Simulation summary

Q: What does PBEsol at r2SCAN's lattice give for the (Siᵢ + Au_Si) complex in diamond cubic Si (charge -1, C3v symmetry, atom: the defect's Si, with 1 Au and 9 Si as neighbours)?
A: The highest local vibrational mode (LVM) frequency with only this atom allowed to move (64-site supercell, single-k-point sampling) is 366 cm-1.

Q: What does RPBE at r2SCAN's lattice give for Hf on Si's site next to interstitial O in alpha-quartz SiO2 (space group P3221) (charge -1, C1 symmetry, atom: the defect's O, with 1 Si, 1 Hf and 1 O as neighbours)?
A: The Einstein frequency along the stiffest axis (all other atoms fixed) is 547 cm-1.

Task: estimate the PBEsol at r2SCAN's lattice result for the (V_N + Si_N) complex in beta-Si₃N₄ (charge +1, C1 symmetry, atom: the defect's Si, with 1 N and 3 Si as neighbours).
Answer: Einstein frequency along the stiffest axis (all other atoms fixed) 516 cm-1

Task: estimate the r²SCAN result for the (Sc_Si + P_C) complex in 4H-SiC (space group #186) (4H polytype, charge +1, Cs but nearly C3v symmetry, atom: the defect's P, with 3 Si and 1 Sc as neighbours).
Answer: Einstein frequency along the stiffest axis (all other atoms fixed) 460 cm-1, Einstein-oscillator wavenumber ν̃_E for one atom vibrating along its second-stiffest axis in an otherwise rigid lattice 451 cm-1 and Einstein wavenumber along the softest principal axis (all other atoms fixed) 435 cm-1